Computed values

crystal, space group, method, result
Sc₂FePt₉, P4/mmm, DFT-r2SCAN, local magnetic moment on Fe 3.63 μ_B
K₃PuV₂O₈, P3̄m1, DFT-r2SCAN, local magnetic moment on Pu 4.25 μ_B; local magnetic moment on V 0.07 μ_B
WNi8, I4/mmm, DFT-r2SCAN, local magnetic moment on W -0.06 μ_B
ZnCrTeO₆, P3̄1c, DFT-r2SCAN, local magnetic moment on Cr 1.67 μ_B
NiPdF₆, R3̄, r²SCAN+U, local magnetic moment on Ni 1.73 μ_B; local magnetic moment on Pd 0.04 μ_B
MnAu₆Ga, C2/m, DFT-r2SCAN, local magnetic moment on Mn 4.33 μ_B
Cu₃Ni₄NbO₁₂, Im3̄, r²SCAN+U, local magnetic moment on Cu 0.54 μ_B; local magnetic moment on Ni 1.08 μ_B; local magnetic moment on Nb 0.04 μ_B
Na3AmF6, P21/c, DFT-r2SCAN, local magnetic moment on Am 5.36 μ_B